compound & symmetry & case & functional & result \\
\hline
Hf$_2$Zr$_7$ & P$\bar{6}$2m & - & HSE06 hybrid DFT & theoretical band-gap energy 0.00 eV \\
Cu$_5$Al$_2$Si(100) surface & I4/mmm & slab thickness = 3.8 Å & DFT-LDA & work function Φ 4.68 eV \\